According to DFT-r2SCAN, rhombohedral MgY3B5 [R-3m, rhombohedral] has a calculated electronic band gap of 0.00 eV.
According to GW (G0W0 from r2SCAN), Cs2SnO3 [Cmcm] (start: r²SCAN) has a calculated electronic band gap of 4.90 eV.
At the DFT-r2SCAN level, brannerite-type cadmium metavanadate shows a calculated electronic band gap of 2.57 eV.
According to DFT-HSE06, tetragonal CrMnK2F6 [I4/mmm, tetragonal] has a calculated electronic band gap of 2.48 eV.
At the r2SCAN+U+rVV10 level, tetragonal MnCs2BrCl4 [P4/mmm, tetragonal] shows a calculated electronic band gap of 1.05 eV.
At the DFT-HSE06 level, ScF3 [P6/mmm] shows a calculated electronic band gap of 8.80 eV.
According to DFT-HSE06, tetragonal PbSrBr4 [I41/amd, tetragonal] has a calculated electronic band gap of 4.20 eV.
At the DD-r2SCANH with spin-orbit coupling level, trigonal ScCu3S3 [P-31m, trigonal] shows a calculated electronic band gap of 1.94 eV. Experimentally, ScCu3S3 (trigonal, P-3) has a band gap of 1.86 eV (thermal gap from conductivity).
According to DFT-HSE06, Tl2HgS2 [Cmce] has a calculated electronic band gap of 1.76 eV.
According to DD-r2SCANH with spin-orbit coupling, rhombohedral TaBiRa2O6 [R-3, rhombohedral] has a calculated electronic band gap of 3.59 eV.
At the DFT-HSE06 level, hexagonal AlGaSiO4 [P63, hexagonal] shows a calculated electronic band gap of 4.92 eV.
At the r2SCAN+rVV10 level, hexagonal ScTlSe2 [P63/mmc, hexagonal] shows a calculated electronic band gap of 0.87 eV.